gaseous Co(CO)2(NO)(PH3)⁺, doublet, cation of: dicarbonyl(nitrosyl)(phosphine)cobalt by ωB97X-D3(BJ) => shortest Co–C bond length (central atom to ligand) 1.937 Å, maximum centre-to-ligand Co–C distance 1.964 Å, Co–N distance 1.810 Å, Co–P distance 2.345 Å, angle subtended at Co by two C atoms 98 degrees, smallest C–Co–N bond angle 100 degrees
gaseous Co(MeCp)(CO)⁻, doublet, anion of: carbonyl(methylcyclopentadienyl)cobalt by ωB97X-D3(BJ) => shortest Co–C bond length (central atom to ligand) 1.687 Å, maximum centre-to-ligand Co–C distance 2.388 Å, C-Co-MeCp angle 170 degrees
gaseous CoCp(CO)2, name: dicarbonyl(cyclopentadienyl)cobalt by ωB97X-D3(BJ) => shortest Co–C bond length (central atom to ligand) 1.749 Å, maximum centre-to-ligand Co–C distance 2.109 Å, angle subtended at Co by two C atoms 94 degrees, C–Co–Ct angle (Ct = cyclopentadienyl centroid) 133 degrees
gaseous Co(allyl)(CO)3⁻, doublet, rearranged, anion of: (allyl)tricarbonylcobalt by ωB97X-D3(BJ) => d_min(Co–C) 1.788 Å
gaseous Co(CO)2(NO)(N2)⁻, doublet, in loosely held pieces, anion of: dicarbonyl(dinitrogen)(nitrosyl)cobalt by ωB97X-D3(BJ) => d_min(Co–C) 1.755 Å, d_min(Co–N) 1.709 Å
gaseous CoCp(CO)(PEt3) by PBE0-D3(BJ) => d_min(Co-C), central atom to ligand 1.693 Å, upper end of the range of central Co to ligand C distances 2.092 Å, d(Co-P), centre to ligand 2.121 Å, IAO atomic charge at the Co center 0.50 e, QTAIM charge on the central Co 0.43 e
gaseous Co(CO)2(NO)(CNMe)⁺, doublet, cation of: dicarbonyl(methyl isocyanide)(nitrosyl)cobalt by ωB97X-D3(BJ) => shortest Co–C bond length (central atom to ligand) 1.949 Å, maximum centre-to-ligand Co–C distance 2.010 Å, central atom–ligand distance d(Co–N) 1.814 Å, smallest ∠(C–Co–C) 98 degrees, largest ∠C–Co–C 103 degrees, smallest C–Co–N bond angle 100 degrees
gaseous CoCp(PH3)⁺, quartet, cation of: (cyclopentadienyl)(phosphine)cobalt by ωB97X-D3(BJ) => shortest Co–C bond length (central atom to ligand) 2.125 Å, maximum centre-to-ligand Co–C distance 2.246 Å, Co–P distance 2.337 Å, angle at Co between the Cp ring center and P 143 degrees
gaseous Co(MeCp)(chd), chd: 1,3-cyclohexadiene by PBE0-D3(BJ) => d_min(Co-C), central atom to ligand 1.953 Å, upper end of the range of central Co to ligand C distances 2.083 Å, IAO atomic charge at the Co center 0.85 e, QTAIM charge on the central Co 0.66 e
gaseous CoCp(PH3)⁻, doublet, anion of: (cyclopentadienyl)(phosphine)cobalt by ωB97X-D3(BJ) => shortest Co–C bond length (central atom to ligand) 2.146 Å, maximum centre-to-ligand Co–C distance 2.377 Å, Co–P distance 2.005 Å, angle at Co between the Cp ring center and P 160 degrees
gaseous CoCp(CO)(NCMe), NCMe: acetonitrile by PBE0-D3(BJ) (remark: a ground state's spin is unsure) => d_min(Co-C), central atom to ligand 1.718 Å, upper end of the range of central Co to ligand C distances 2.113 Å, d(Co-N), centre to ligand 1.818 Å, IAO atomic charge at the Co center 0.66 e, QTAIM charge on the central Co 0.67 e
gaseous CoCp(cod), cod: 1,5-cyclooctadiene by PBE0-D3(BJ) => d_min(Co-C), central atom to ligand 1.994 Å, upper end of the range of central Co to ligand C distances 2.100 Å, IAO atomic charge at the Co center 0.84 e, QTAIM charge on the central Co 0.64 e
gaseous CoMe(CO)4, name: tetracarbonyl(methyl)cobalt by ωB97X-D3(BJ) => shortest Co–C bond length (central atom to ligand) 1.808 Å, maximum centre-to-ligand Co–C distance 2.038 Å, smallest ∠(C–Co–C) 84 degrees, largest ∠C–Co–C 180 degrees